Calculations on LaCuAuSn₂ (space group I4̄m2, #119) with PBEsol+D3(BJ) yield a volume of 21.7 A^3/atom.
With DFT-PBEsol, we obtain for Rb₂CaMn₂Te₄ (space group C2/m, #12) a volume of 32.8 A^3/atom.